DFT results

- BaMgH4 [No. 63]: r²SCAN conduction-band effective mass 0.79 m_e
- BaAuZnSn2 [No. 119]: r²SCAN NN Au–Sn separation 2.77 Å, NN Zn–Sn separation 2.77 Å, NN Ba–Sn separation 3.70 Å